First-principles data

When vanadium on the Sn site in orthorhombic calcium metastannate is calculated with r2SCAN with HSE06 band edges, the zero-phonon line for hole capture in charge state 0 is 2.77 eV, the lattice relaxation energy for hole capture by the 0 charge state is 0.84 eV, the average phonon energy ⟨ħω⟩ for hole trapping at a defect of charge 0 is 76 meV, the lower bound on the Huang–Rhys factor S for hole capture in charge state 0 is 11.1, the classical activation energy for non-radiative capture of a hole by the defect with charge 0 is 1.11 eV and the vertical emission energy for radiative hole capture by the 0 state is 1.93 eV.
When the Ge self-interstitial in tetragonal Hf3GeO8 in #121 is calculated with r2SCAN with HSE06 band edges (remark: further charges may be stable), the zero-phonon line for hole capture in charge state -2 is 4.25 eV, the lattice relaxation energy for hole capture by the -2 charge state is 0.91 eV, the average phonon energy ⟨ħω⟩ for hole trapping at a defect of charge -2 is 53 meV, the lower bound on the Huang–Rhys factor S for hole capture in charge state -2 is 17.3, the classical activation energy for non-radiative capture of a hole by the defect with charge -2 is 3.07 eV and the vertical emission energy for radiative hole capture by the -2 state is 3.34 eV.